r²SCAN predicts that Ti$_{5}$Si$_{3}$(0001)/Si$_{0.5}$Ge$_{0.5}$(111) interface with S substituted for Ge or Si (2D concentration of 1.88×10¹⁴ atoms per cm²) (remark: another sort of site lies lower; the contact is strongly strained; a lone dopant may differ; an idealized interface; this method failed its lab check) has an energy relative to the main interface site (in place of Ge, in the interior of Si0.5Ge0.5) of 3.49 eV, an energy relative to the main interface site (as an interstitial, in the interior of Si0.5Ge0.5) of 3.26 eV, an energy relative to the main interface site (in place of Ge, in the third atomic layer of Si0.5Ge0.5) of 2.20 eV, an energy relative to the main interface site (in place of Ge, in the first atomic layer of Si0.5Ge0.5) of 1.09 eV, an energy relative to the main interface site (in place of Si, in the first atomic layer of Ti5Si3) of 0.84 eV and an energy relative to the main interface site (in place of Si, in the second atomic layer of Ti5Si3) of 0.00 eV. HSE predicts that bismuth substituted for nitrogen at the interface of Al$_{0.25}$Ga$_{0.75}$N grown on GaN(0001) (2D concentration of 2.85×10¹⁴ atoms per cm²) has an energy relative to the main interface site (in place of N, in the interior of GaN) of 0.02 eV, an energy relative to the main interface site (in place of N, in the fourth atomic layer of GaN) of 0.00 eV, an energy relative to the main interface site (in place of N, in the second atomic layer of GaN) of 0.02 eV and an energy relative to the main interface site (in place of N, in the interior of Al0.25Ga0.75N) of 0.42 eV. r²SCAN predicts that Bi in place of Si at the interface of Y3Si5(0001) on Si(111) (1.3×10¹⁴ per cm²) (remark: a lone dopant may differ; an idealized interface; this method failed its lab check) has an energy relative to the main interface site (in place of Si, in the interior of Si) of 0.71 eV, an energy relative to the main interface site (in place of Si, in the sixth atomic layer of Si) of 0.69 eV, an energy relative to the main interface site (in place of Si, in the third atomic layer of Si) of 0.71 eV, an energy relative to the main interface site (in place of Si, in the second atomic layer of Si) of 0.46 eV, an energy relative to the main interface site (as an interstitial, in the interface) of 0.22 eV and an energy relative to the main interface site (in place of Si, in the first atomic layer of Si) of 0.00 eV. r²SCAN predicts that nitrogen replacing silicon at the interface between PtSi(001) and Si(001) (2D concentration of 0.84×10¹⁴ atoms per cm²) (remark: another sort of site lies lower; an idealized interface; this method failed its lab check) has an energy relative to the main interface site (in place of Si, in the first atomic layer of PtSi) of 0.00 eV, an energy relative to the main interface site (in place of Si, in the interior of PtSi) of 2.66 eV and an energy relative to the main interface site (in place of Pt, in the interior of PtSi) of 0.54 eV. r²SCAN gives indium replacing germanium or silicon at the interface of C49-TiSi$_{2}$(010) on Si$_{0.5}$Ge$_{0.5}$(001) (2D concentration of 1.62×10¹⁴ atoms per cm²) (remark: a nearly equal site gives another shift; an idealized interface; this method failed its lab check) an energy relative to the main interface site (in place of Si, in the first atomic layer of C49-TiSi2) of 0.01 eV and an energy relative to the main interface site (in place of Si, in the interior of C49-TiSi2) of 1.34 eV. r²SCAN predicts that substitutional Sb on the Ge site at the GeO$_{2}$/Ge(111) interface (2D concentration of 1.79×10¹⁴ atoms per cm²) (remark: another sort of site lies lower; energies inside the oxide are probably several eV too high; an idealized interface; this method failed its lab check) has an energy relative to the main interface site (in place of Ge, in the interior of Ge) of 0.10 eV, an energy relative to the main interface site (in place of Ge, in the sixth atomic layer of Ge) of 0.09 eV, an energy relative to the main interface site (in place of Ge, in the third atomic layer of Ge) of 0.00 eV, an energy relative to the main interface site (in place of Ge, in the second atomic layer of Ge) of 0.14 eV, an energy relative to the main interface site (in place of Ge, in the first atomic layer of Ge) of 0.19 eV and an energy relative to the main interface site (in place of O, in the interface) of -0.29 eV. r²SCAN predicts that Na in an interfacial interstitial site of the Ge-on-Si(110) heterostructure (2D concentration of 1.59×10¹⁴ atoms per cm²) has an energy relative to the main interface site (as an interstitial, in the interior of Si) of 0.36 eV, an energy relative to the main interface site (as an interstitial, in the interface) of 0.00 eV and an energy relative to the main interface site (as an interstitial, in the interior of Ge) of -0.01 eV. HSE gives substitutional Bi on the Ge site at the GaAs/Ge(001) interface (2D concentration of 1.55×10¹⁴ atoms per cm²) an energy relative to the main interface site (in place of Ge, in the interior of Ge) of 0.06 eV, an energy relative to the main interface site (in place of Ge, in the third atomic layer of Ge) of 0.02 eV and an energy relative to the main interface site (in place of Ge, in the first atomic layer of Ge) of 0.00 eV. r²SCAN predicts that W substituting for Ti at the Ti$_{5}$Si$_{3}$(0001)/Si(111) interface (2D concentration of 1.95×10¹⁴ atoms per cm²) (remark: the contact is strongly strained; an idealized interface; this method failed its lab check) has an energy relative to the main interface site (as an interstitial, in the interior of Si) of 3.92 eV, an energy relative to the main interface site (in place of Ti, in the first atomic layer of Ti5Si3) of 0.15 eV, an energy relative to the main interface site (in place of Ti, in the second atomic layer of Ti5Si3) of 0.00 eV, an energy relative to the main interface site (in place of Ti, in the third atomic layer of Ti5Si3) of 0.29 eV and an energy relative to the main interface site (in place of Ti, in the interior of Ti5Si3) of -0.10 eV. r²SCAN gives antimony sitting on germanium or silicon sites where the SiO$_{2}$ layer meets the underlying Si$_{0.75}$Ge$_{0.25}$(001) (2D concentration of 1.66×10¹⁴ atoms per cm²) (remark: energies inside the oxide are probably several eV too high; an idealized interface; this method failed its lab check) an energy relative to the main interface site (in place of Si, in the interior of SiO2) of 5.24 eV and an energy relative to the main interface site (in place of O, in the interior of SiO2) of 0.71 eV. r²SCAN predicts that antimony sitting on arsenic or phosphorus sites where the In$_{0.5}$Ga$_{0.5}$As layer meets the underlying InP(001) (2D concentration of 1.43×10¹⁴ atoms per cm²) has an energy relative to the main interface site (in place of P, in the interior of InP) of 0.06 eV, an energy relative to the main interface site (in place of P, in the sixth atomic layer of InP) of 0.06 eV, an energy relative to the main interface site (in place of P, in the fourth atomic layer of InP) of 0.06 eV, an energy relative to the main interface site (in place of P, in the second atomic layer of InP) of 0.03 eV, an energy relative to the main interface site (in place of As, in the first atomic layer of In0.5Ga0.5As) of 0.00 eV and an energy relative to the main interface site (in place of As, in the interior of In0.5Ga0.5As) of -0.04 eV. HSE predicts that Pt substituting for Sc at the Sc$_{3}$Si$_{5}$(11$\bar{2}$0)/Si(001) interface (2D concentration of 1.12×10¹⁴ atoms per cm²) (remark: another sort of site lies lower; an idealized interface; the same calculation in r2SCAN failed its lab check) has an energy relative to the main interface site (in place of Si, in the first atomic layer of Sc3Si5) of -0.60 eV, an energy relative to the main interface site (in place of Sc, in the interface) of 0.00 eV and an energy relative to the main interface site (in place of Sc, in the interior of Sc3Si5) of 1.01 eV. r²SCAN predicts that As in place of Ge or Si at the interface of Ti5Si3(0001) on Si0.5Ge0.5(111) (1.88×10¹⁴ per cm²) (remark: another sort of site lies lower; the contact is strongly strained; an idealized interface; this method failed its lab check) has an energy relative to the main interface site (in place of Si, in the second atomic layer of Ti5Si3) of 0.00 eV, an energy relative to the main interface site (in place of Si, in the third atomic layer of Ti5Si3) of 0.32 eV, an energy relative to the main interface site (as an interstitial, in the interior of Ti5Si3) of -1.44 eV and an energy relative to the main interface site (in place of Si, in the interior of Ti5Si3) of 0.27 eV. HSE gives interfacial phosphorus impurity on silicon lattice sites, Er$_{3}$Si$_{5}$(11$\bar{2}$1) on Si(001) (2D concentration of 1.69×10¹⁴ atoms per cm²) (remark: a lone dopant may differ; an idealized interface; the same calculation in r2SCAN failed its lab check) an energy relative to the main interface site (in place of Si, in the interior of Si) of 1.39 eV, an energy relative to the main interface site (in place of Si, in the third atomic layer of Si) of 0.80 eV, an energy relative to the main interface site (in place of Si, in the first atomic layer of Er3Si5) of 0.00 eV, an energy relative to the main interface site (in place of Si, in the third atomic layer of Er3Si5) of 0.09 eV and an energy relative to the main interface site (in place of Si, in the interior of Er3Si5) of 0.57 eV. r²SCAN gives substitutional Te on the Ge site at the GaAs/Ge(001) interface (2D concentration of 1.55×10¹⁴ atoms per cm²) an energy relative to the main interface site (in place of Ge, in the interior of Ge) of 0.19 eV, an energy relative to the main interface site (in place of Ge, in the seventh atomic layer of Ge) of 0.18 eV, an energy relative to the main interface site (in place of Ge, in the third atomic layer of Ge) of 0.16 eV and an energy relative to the main interface site (in place of Ge, in the second atomic layer of Ge) of 0.00 eV. r²SCAN predicts that interstitial Cl at the NiSi$_{2}$(001)/Si(001) interface (2D concentration of 1.69×10¹⁴ atoms per cm²) (remark: another sort of site lies lower; a lone dopant may differ; an idealized interface; this method failed its lab check) has an energy relative to the main interface site (as an interstitial, in the interior of Si) of 1.73 eV, an energy relative to the main interface site (as an interstitial, in the interface) of 0.00 eV, an energy relative to the main interface site (in place of Si, in the interface) of -0.37 eV, an energy relative to the main interface site (as an interstitial, in the interior of NiSi2) of 4.27 eV and an energy relative to the main interface site (in place of Si, in the interior of NiSi2) of 1.94 eV.